{"compound": "(11-20) Ga2La6Ru surface", "space_group": "P-62m", "method": "DFT (r2SCAN)", "surface energy [J/m2]": 0.85}
{"compound": "Fe4LaSb12", "space_group": "Im-3", "method": "DFT (r2SCAN)", "formation energy [eV/atom]": -0.14}
{"compound": "Au2CNb2", "space_group": "P-3m1", "method": "DFT (r2SCAN)", "formation energy [eV/atom]": -0.37}
{"compound": "Br2Cl2Cs2Mg", "space_group": "I4/mmm", "method": "DFT (r2SCAN)", "formation energy [eV/atom]": -2.07}
{"compound": "C6Ga4Nb2Ta7", "space_group": "P2/m", "method": "DFT-PBEsol", "density [g/cm³]": 11.81, "energy above competing phases [meV/atom]": 10, "states at Fermi level [per eV per atom]": 0.21}
{"compound": "(11-20) O6Sr4Ti surface", "space_group": "R-3c", "method": "DFT (r2SCAN)", "adsorption energy of whole CH4 in r2SCAN [eV]": -0.18}
{"compound": "GaAl4N5", "space_group": "P21", "system": "(10-1) surface", "method": "r²SCAN+rVV10", "surface energy [J/m2]": 2.55}
{"compound": "BaSc8Zr31", "space_group": "P-6m2", "method": "DFT (r2SCAN)", "surface energy of the lowest termination of the easiest face [J/m²]": 0.70, "work function of the lowest termination of the easiest face [eV]": 1.89}
{"compound": "Na3ScF6", "space_group": "P21/c", "method": "r²SCAN+rVV10", "magnetic moment [μB/atom]": 0.00}
{"compound": "Gd2O6Ru", "space_group": "P-3", "method": "DFT (r2SCAN)", "volume [Å³/atom]": 12.0}
{"compound": "(103) F7In2Tl surface", "space_group": "Immm", "method": "r²SCAN+rVV10", "surface energy [J/m2]": 0.54}
{"compound": "Ca3Y4S8", "space_group": "C2/m", "method": "DFT (r2SCAN)", "magnetic moment [μB/atom]": 0.00}
{"compound": "Li4Sr4Sb3As", "space_group": "Pm", "method": "DFT (r2SCAN)", "volume [Å³/atom]": 26.5}
{"compound": "(102) CaF4Hg surface", "space_group": "P4/mmm", "method": "r²SCAN+rVV10", "surface energy [J/m2]": 0.80}
{"compound": "Ca2HfO6Ti", "space_group": "P21/m", "method": "DFT (r2SCAN)", "volume [Å³/atom]": 11.9}
{"compound": "ZnBeS2", "space_group": "Cm", "method": "hybrid DFT (HSE06)", "calculated least direct gap [eV]": 4.41}
{"compound": "SbAsO4", "space_group": "P21/m", "method": "the RPA on parting layers (on PBEsol's orbitals, with r²SCAN+D4's spacing and relaxation)", "exfoliation energy by the RPA [meV/Å²]": 24.8}
{"compound": "RbAgZrSeS2", "space_group": "P21/m", "system": "gap: HSE06, wavelength: 589, thickness: 500", "method": "r²SCAN with independent particles and HSE06's gap", "spread of the onset of absorption between polarisations [eV]": 0.46, "absorption coefficient at 589 nm [per μm]": 1.39, "limiting solar efficiency of a film 500 nm thick [%]": 15.8, "electronic permittivity by independent particles": 6.42}
{"compound": "Br2H4O4Pb12S15Sr6", "space_group": "C2/m", "method": "hybrid DFT (HSE06)", "calculated band gap [eV]": 1.42}
{"compound": "B2 CoFe", "method": "OFR2", "formation energy [eV/atom]": -0.11}
{"compound": "CuRhSm2", "space_group": "P21/m", "method": "DFT (r2SCAN)", "remark": "4f moments left out", "magnetic moment [μB/atom]": 0.00}
{"compound": "B14C6Mg3N8", "space_group": "P-3", "method": "DFT (r2SCAN)", "magnetic moment [μB/atom]": 0.00}
{"compound": "C3Ce2Mn2", "space_group": "C2/m", "method": "DFT-PBEsol", "density [g/cm³]": 7.79, "states at Fermi level [per eV per atom]": 1.21}
{"compound": "Na3LiMo6Se8", "space_group": "P-1", "method": "hybrid DFT (HSE06)", "calculated least direct gap [eV]": 1.97, "calculated band gap with spin-orbit coupling [eV]": 1.77}